Simulation summary

With DFT (r2SCAN), we obtain for Nb2Cr4C3 in P-3m1 a net magnetization of 0.00 μB/atom. Calculations on triclinic CrIr<sub>2</sub>MoO<sub>10</sub> in P1 with DFT (r2SCAN) yield a net magnetization of 0.00 μB/atom. Calculations on PrPtPb in F-43m with DFT-PBEsol (remark: 4f moments left out) yield a net magnetization of 0.00 μB/atom. With r²SCAN+U+rVV10, we obtain for trigonal Mn<sub>2</sub>WO<sub>7</sub> in P3 (remark: the magnetic order is undecided) a net magnetization of 0.00 μB/atom. Calculations on Ru3Se5F2 in P21/c with r²SCAN+rVV10 yield a net magnetization of 0.00 μB/atom. With r²SCAN+U+rVV10, we obtain for orthorhombic NiZrSnO<sub>6</sub> in P2<sub>1</sub>2<sub>1</sub>2 a net magnetization of 0.00 μB/atom. With DFT (r2SCAN), we obtain for Ca3SiSe5 in R-3m a net magnetization of 0.00 μB/atom. With DFT (r2SCAN), we obtain for triclinic SrV<sub>2</sub>O<sub>4</sub>Se<sub>2</sub> in P-1 (remark: the magnetic order is undecided) a net magnetization of 0.16 μB/atom.